Simulation summary

PBE+D3(BJ) gives Nb5W3Se8S8 (space group P1) an energy of mixing ΔE_mix (reference states: WSeS and NbSeS, both in space group C2/m) of 9.851 meV/atom.